First-principles data

* elementary step MoO$_{2}$N* → MoON* + O* on β-Mo$_{2}$N(001) (Mo/N termination): RPBE//rev-vdW-DF2 (remark: this method puts whole depositions too far uphill) reaction energy with each species adsorbed separately 0.91 eV